First-principles data

- Fm-3m NaBr(100) on P4/nmm PrOI(001): r2SCAN+rVV10 work of separation (WoS) 0.261 J/m², d_min (film–substrate) 3.27 angstrom, interface dipole 0.103 eV
- Nb3In (P4/mmm): r²SCAN incompressibility 150 GPa